Computed values

| crystal | case | method | remark | result |
|---|---|---|---|---|
| isolated neutral Sr–Pd atom pair | head-on approach along the lowest potential curve found, at the stated c.m. energy | scalar-relativistic r2SCAN | not checked against measurements | r_min at 1000 eV 0.671 Å; r_min at 3000 eV 0.4747 Å |
| isolated neutral Li–Hg atom pair | head-on approach along the lowest potential curve found, at the stated c.m. energy | scalar-relativistic ωB97M-V | not checked against measurements | r_min at 1000 eV 0.3616 Å; r_min at 3000 eV 0.2255 Å |
| an isolated pair of neutral Be and Ba atoms | lowest electronic state found, head-on collision, by centre-of-mass energy | scalar-relativistic CCSD(T) | not checked against measurements | r_min at 1 eV 2.497 Å; r_min at 30 eV 1.196 Å; r_min at 100 eV 0.862 Å; r_min at 300 eV 0.607 Å; r_min at 1000 eV 0.385 Å; r_min at 3000 eV 0.2388 Å |
| isolated neutral Co–Ge atom pair | head-on approach along the lowest potential curve found, at the stated c.m. energy | scalar-relativistic ωB97M-V | not checked against measurements | r_min at 1 eV 1.713 Å; r_min at 3 eV 1.620 Å; r_min at 10 eV 1.446 Å; r_min at 30 eV 1.234 Å; r_min at 100 eV 0.993 Å; r_min at 300 eV 0.775 Å |
| isolated neutral Na–Re atom pair | head-on approach along the lowest potential curve found, at the stated c.m. energy | scalar-relativistic MP2 | not checked against measurements; lacks spin-orbit coupling, which matters here; less sure, as one determinant describes the pair poorly | r_min at 1 eV 2.341 Å |
| isolated neutral Ba–Lu atom pair | head-on approach along the lowest potential curve found, at the stated c.m. energy | scalar-relativistic Hartree-Fock | not checked against measurements | r_min at 1000 eV 0.748 Å; r_min at 3000 eV 0.551 Å |
| isolated neutral Ge–Br atom pair | head-on approach along the lowest potential curve found, at the stated c.m. energy | scalar-relativistic ωB97M-V | not checked against measurements | r_min at 1 eV 1.760 Å; r_min at 3 eV 1.689 Å; r_min at 10 eV 1.537 Å; r_min at 30 eV 1.327 Å; r_min at 100 eV 1.052 Å; r_min at 300 eV 0.816 Å |
| isolated neutral H–Rb atom pair | head-on approach along the lowest potential curve found, at the stated c.m. energy | scalar-relativistic ωB97M-V | not checked against measurements | r_min at 1 eV 1.502 Å; r_min at 3 eV 1.341 Å; r_min at 10 eV 1.050 Å; r_min at 30 eV 0.763 Å; r_min at 100 eV 0.506 Å; r_min at 300 eV 0.3132 Å |
| isolated neutral Zn–Rh atom pair | head-on approach along the lowest potential curve found, at the stated c.m. energy | scalar-relativistic ωB97M-V | not checked against measurements | r_min at 1 eV 1.873 Å; r_min at 3 eV 1.760 Å; r_min at 10 eV 1.562 Å; r_min at 30 eV 1.335 Å; r_min at 100 eV 1.071 Å; r_min at 300 eV 0.835 Å |
| isolated neutral Ar–Cu atom pair | head-on approach along the lowest potential curve found, at the stated c.m. energy | scalar-relativistic PBE0 | not checked against measurements | r_min at 1 eV 1.975 Å; r_min at 3 eV 1.707 Å; r_min at 10 eV 1.440 Å; r_min at 30 eV 1.195 Å; r_min at 100 eV 0.918 Å; r_min at 300 eV 0.700 Å |
| isolated neutral Ca–Mn atom pair | head-on approach along the lowest potential curve found, at the stated c.m. energy | scalar-relativistic CCSD(T) | not checked against measurements; less sure, as one determinant describes the pair poorly | r_min at 1 eV 2.714 Å; r_min at 3 eV 2.066 Å |
| isolated neutral Mg–Os atom pair | head-on approach along the lowest potential curve found, at the stated c.m. energy | scalar-relativistic ωB97M-V | not checked against measurements | r_min at 300 eV 0.774 Å; r_min at 1000 eV 0.546 Å; r_min at 3000 eV 0.3776 Å |
| isolated neutral Mn–Xe atom pair | head-on approach along the lowest potential curve found, at the stated c.m. energy | scalar-relativistic MP2 | not checked against measurements | r_min at 1 eV 2.613 Å; r_min at 3 eV 2.180 Å; r_min at 10 eV 1.748 Å; r_min at 30 eV 1.437 Å; r_min at 100 eV 1.128 Å; r_min at 300 eV 0.873 Å |
| isolated neutral Ar–Cr atom pair | head-on approach along the lowest potential curve found, at the stated c.m. energy | scalar-relativistic LDA | not checked against measurements | r_min at 1 eV 2.048 Å; r_min at 3 eV 1.786 Å; r_min at 10 eV 1.489 Å; r_min at 30 eV 1.220 Å; r_min at 100 eV 0.922 Å; r_min at 300 eV 0.702 Å |
| isolated neutral Fe–Os atom pair | head-on approach along the lowest potential curve found, at the stated c.m. energy | scalar-relativistic r2SCAN | not checked against measurements | r_min at 300 eV 0.848 Å; r_min at 1000 eV 0.643 Å; r_min at 3000 eV 0.4669 Å |
| isolated neutral As–Pb atom pair | head-on approach along the lowest potential curve found, at the stated c.m. energy | scalar-relativistic PBE0 | not checked against measurements | r_min at 300 eV 0.944 Å; r_min at 1000 eV 0.700 Å; r_min at 3000 eV 0.512 Å |
| isolated neutral He–Al atom pair | head-on approach along the lowest potential curve found, at the stated c.m. energy | scalar-relativistic CCSD(T) | not checked against measurements | r_min at 1 eV 1.712 Å; r_min at 3 eV 1.316 Å; r_min at 10 eV 1.003 Å; r_min at 30 eV 0.764 Å; r_min at 100 eV 0.516 Å; r_min at 300 eV 0.301 Å |
| isolated neutral H–Sn atom pair | head-on approach along the lowest potential curve found, at the stated c.m. energy | scalar-relativistic CCSD(T) | not checked against measurements | r_min at 1000 eV 0.2016 Å; r_min at 3000 eV 0.1079 Å |
| isolated neutral Ca–Ga atom pair | head-on approach along the lowest potential curve found, at the stated c.m. energy | scalar-relativistic MP2 | not checked against measurements | r_min at 1 eV 2.259 Å; r_min at 3 eV 1.987 Å; r_min at 10 eV 1.632 Å; r_min at 30 eV 1.305 Å; r_min at 100 eV 0.997 Å; r_min at 300 eV 0.737 Å |
| isolated neutral S–Tc atom pair | head-on approach along the lowest potential curve found, at the stated c.m. energy | scalar-relativistic LDA | not checked against measurements | r_min at 1 eV 1.566 Å; r_min at 3 eV 1.519 Å; r_min at 10 eV 1.407 Å; r_min at 30 eV 1.237 Å; r_min at 100 eV 1.002 Å; r_min at 300 eV 0.780 Å |
| isolated neutral Mn–Zn atom pair | head-on approach along the lowest potential curve found, at the stated c.m. energy | scalar-relativistic Hartree-Fock | not checked against measurements | r_min at 1 eV 2.470 Å; r_min at 3 eV 2.017 Å; r_min at 10 eV 1.610 Å; r_min at 30 eV 1.291 Å; r_min at 100 eV 0.991 Å; r_min at 300 eV 0.741 Å |
| isolated neutral Tc–Ru atom pair | head-on approach along the lowest potential curve found, at the stated c.m. energy | scalar-relativistic LDA | not checked against measurements | r_min at 1 eV 1.562 Å; r_min at 3 eV 1.529 Å; r_min at 10 eV 1.443 Å; r_min at 30 eV 1.308 Å; r_min at 100 eV 1.106 Å; r_min at 300 eV 0.902 Å |
| isolated neutral Br–Xe atom pair | head-on approach along the lowest potential curve found, at the stated c.m. energy | scalar-relativistic ωB97M-V | not checked against measurements | r_min at 1000 eV 0.689 Å; r_min at 3000 eV 0.4828 Å |
| isolated neutral H–Ne atom pair | head-on approach along the lowest potential curve found, at the stated c.m. energy | scalar-relativistic CCSD(T) | not checked against measurements | r_min at 1 eV 1.438 Å; r_min at 3 eV 1.064 Å; r_min at 10 eV 0.670 Å; r_min at 30 eV 0.473 Å; r_min at 100 eV 0.3111 Å; r_min at 300 eV 0.1885 Å |
| isolated neutral Si–As atom pair | head-on approach along the lowest potential curve found, at the stated c.m. energy | scalar-relativistic CCSD(T) | not checked against measurements | r_min at 1 eV 1.648 Å; r_min at 3 eV 1.580 Å; r_min at 10 eV 1.431 Å; r_min at 30 eV 1.217 Å; r_min at 100 eV 0.931 Å; r_min at 300 eV 0.702 Å |
| isolated neutral Ne–Tl atom pair | head-on approach along the lowest potential curve found, at the stated c.m. energy | scalar-relativistic PBE0 | not checked against measurements; lacks spin-orbit coupling, which matters here | r_min at 1 eV 2.151 Å; r_min at 3 eV 1.860 Å; r_min at 10 eV 1.554 Å; r_min at 30 eV 1.291 Å; r_min at 100 eV 1.012 Å |
| an isolated pair of neutral B and V atoms | lowest electronic state found, head-on collision, by centre-of-mass energy | scalar-relativistic CCSD(T) | not checked against measurements; less sure, as one determinant describes the pair poorly | r_min at 30 eV 0.908 Å |
| isolated neutral He–I atom pair | head-on approach along the lowest potential curve found, at the stated c.m. energy | scalar-relativistic MP2 | not checked against measurements | r_min at 1 eV 1.983 Å; r_min at 3 eV 1.640 Å; r_min at 10 eV 1.267 Å; r_min at 30 eV 0.969 Å; r_min at 100 eV 0.699 Å; r_min at 300 eV 0.4745 Å |
| an isolated pair of neutral F and Al atoms | lowest electronic state found, head-on collision, by centre-of-mass energy | scalar-relativistic MP2 | not checked against measurements | r_min at 1 eV 1.188 Å; r_min at 3 eV 1.156 Å; r_min at 10 eV 1.074 Å; r_min at 30 eV 0.946 Å; r_min at 100 eV 0.745 Å; r_min at 300 eV 0.505 Å |
| an isolated pair of neutral Co and Pd atoms | lowest electronic state found, head-on collision, by centre-of-mass energy | scalar-relativistic Hartree-Fock | not checked against measurements | r_min at 3 eV 1.834 Å; r_min at 10 eV 1.595 Å; r_min at 30 eV 1.335 Å; r_min at 100 eV 1.049 Å; r_min at 300 eV 0.815 Å; r_min at 1000 eV 0.605 Å |
| an isolated pair of neutral Mn and Zr atoms | lowest electronic state found, head-on collision, by centre-of-mass energy | scalar-relativistic MP2 | not checked against measurements; far from CCSD(T), as second order isn't enough | r_min at 30 eV 1.184 Å |
| isolated neutral Si–Ni atom pair | head-on approach along the lowest potential curve found, at the stated c.m. energy | scalar-relativistic CCSD(T) | not checked against measurements; less sure, as one determinant describes the pair poorly | r_min at 100 eV 0.874 Å |